With r²SCAN ΔSCF on r²SCAN+rVV10 geometries, we obtain for a surface Ga atom (bonded to 5 O; 4.4 Å below the adsorbate-free surface's top heavy atom) beside intact adsorbed TiCl4 on a-InGaZnO₄ with OH coverage of 6.9 nm⁻² (at a coverage of 0.86/nm²) (remark: its lab check passed, but had no case like this; one small patch, and a learned potential made the glass; the surface is metastable, as it has a lower form; a bond of the surface opens) a Ga 2p3/2 chemical shift referenced to the substrate's own Ga 2p3/2 line of 0.39 eV, a Ga 2p3/2 initial-state shift vs. the substrate line of 0.25 eV and a final-state relaxation term in BE(Ga 2p3/2) − BE(substrate Ga 2p3/2) of 0.14 eV.